Calculated properties

ZnEt2 adsorbed on clean GaSb(110), molecularly adsorbed at 0.63 per nm² by r2SCAN+rVV10 (remark: at best metastable, as a reacted form is lower in r2SCAN+rVV10) -> shortest interfacial Zn-Sb bond, adsorbate Zn to substrate Sb 2.81 Å, shortest interfacial Zn-Ga bond, adsorbate Zn to substrate Ga 2.54 Å, shortest interfacial C-Ga bond, adsorbate C to substrate Ga 2.21 Å, largest Δd(Zn-C) on adsorption 0.259 Å